Calculated properties

According to r²SCAN+rVV10 with HSE06 band edges, the orthorhombic Si2N2O(110)/orthorhombic AlGaN2(010) [wurtzite (10-10)] interface has a valence offset (film less substrate) of -0.22 eV and a conduction offset (film less substrate) of 2.04 eV.
At the r²SCAN with HSE06 band edges level, TiRu on c-BN(001) (remark: this method failed its lab check) shows an electron barrier of 3.27 eV and a hole barrier of 2.51 eV.